Simulation summary

formula; case; method; remark; D(0 K) [eV]
gas-phase dissociation GaMe(NiPr2)⁺ → GaMe⁺ + NiPr2; -; ωB97M-V//ωB97X-D3(BJ); not checked against measurements; 3.80
gas-phase reaction IrCl(PF3)2⁻ → IrCl(PF3) + PF3⁻; -; ωB97M-V//ωB97X-D3(BJ); "not checked against measurements; includes a large, rough spin-orbit shift"; 5.10
the gas-phase dissociation IrHF⁺ → IrF + H⁺; -; ωB97M-V//ωB97X-D3(BJ); "not checked against measurements; includes a large, rough spin-orbit shift"; 6.91
gas-phase fragmentation of the InF3(CO)⁻ anion to InF3⁻ and neutral CO; -; ωB97M-V//ωB97X-D3(BJ); "not checked against measurements; the ion is at best metastable"; -0.06
reaction AgCl(C2H4)⁺(g) → AgCl⁺(g) + C2H4(g); -; ωB97M-V//ωB97X-D3(BJ); not checked against measurements; 1.50
the gas-phase dissociation MoOF3⁺ → MoOF2 + F⁺; -; ωB97M-V//ωB97X-D3(BJ); not checked against measurements; 12.80
unimolecular decomposition of the free NCO cation to N + CO⁺; parent molecule: the neutral radical of the isocyanato ligand; ωB97M-V//ωB97X-D3(BJ); "not checked against measurements; unsure, as CCSD(T) disagrees"; 5.05
gas-phase dissociation Zr(NH2)(NMe2)⁺ → Zr(NH2) + NMe2⁺; -; ωB97M-V//ωB97X-D3(BJ); "not checked against measurements; a ground state's spin is unsure; the ion is taken intact, though it has a lower isomer"; 6.87
AsBr⁻ + F dissociation channel of isolated AsFBr⁻; -; ωB97M-V//ωB97X-D3(BJ); "not checked against measurements; a ground state's spin is unsure"; 4.50
the gas-phase dissociation TaF3Cl⁻ → TaF2Cl + F⁻; -; ωB97M-V//ωB97X-D3(BJ); not checked against measurements; 4.38
gas-phase dissociation MoCp(CO)2(NO)⁺ → MoCp(CO)(NO)⁺ + CO; -; ωB97M-V//ωB97X-D3(BJ); "not checked against measurements; far from the other functionals; the double hybrid and the other functionals disagree"; 1.56
the gas-phase dissociation InMe2I⁻ → InMe2 + I⁻; -; ωB97M-V//ωB97X-D3(BJ); not checked against measurements; 1.19
the gas-phase dissociation Mo(iPrCp)2H⁻ → Mo(iPrCp)H + iPrCp⁻; -; ωB97M-V//ωB97X-D3(BJ); "not checked against measurements; a ground state's spin is unsure"; 3.99
PF3⁺ + Fe dissociation channel of gaseous Fe(PF3)⁺; -; ωB97M-V//ωB97X-D3(BJ); not checked against measurements; 4.88
gas-phase dissociation IrCp(C4H6)⁺ → IrCp + 1,3-C4H6⁺; ligand: butadiene; ωB97M-V//ωB97X-D3(BJ); not checked against measurements; 6.58
gas-phase dissociation SiMe(OH)2⁻ → SiMe(OH) + OH⁻; -; ωB97M-V//ωB97X-D3(BJ); not checked against measurements; 3.20
the gas-phase dissociation Si(iBu)F3⁺ → Si(iBu)F2 + F⁺; -; ωB97M-V//ωB97X-D3(BJ); not checked against measurements; 14.14
gas-phase dissociation SeHMe⁺ → SeMe + H⁺; -; ωB97M-V//ωB97X-D3(BJ); not checked against measurements; 7.69
gas-phase dissociation MoCpF⁺ → MoCp + F⁺; -; ωB97M-V//ωB97X-D3(BJ); not checked against measurements; 17.24
gas-phase dissociation InMe3(NHMe2)⁻ (in loosely held pieces) → InMe3⁻ + HNMe2; -; ωB97M-V//ωB97X-D3(BJ); "not checked against measurements; the ion is at best metastable; a dipole-bound anion wouldn't show in this basis"; 0.25
cleavage of free OsCl4⁺ into OsCl3 and Cl with the charge retained on the Cl fragment; -; ωB97M-V//ωB97X-D3(BJ); not checked against measurements; 6.54
gas-phase dissociation TaF4(OSiMe3)⁺ (rearranged) → TaF3(OSiMe3) + F⁺; -; ωB97M-V//ωB97X-D3(BJ); not checked against measurements; 13.92
gas-phase reaction SnBrI⁻ → SnI + Br⁻; -; ωB97M-V//ωB97X-D3(BJ); not checked against measurements; 1.79
gas-phase dissociation SiCl3(OSiMe3)⁺ → SiCl2(OSiMe3) + Cl⁺; -; ωB97M-V//ωB97X-D3(BJ); not checked against measurements; 8.29